Task: estimate the DFT-PBEsol result for GeSi2O6 (C222) (ε_biax = +1.6% in the (001) plane).
Answer: longest distance from Ge to its first shell of neighbours 1.734 Å and strain normal to the (001) plane -2.026 %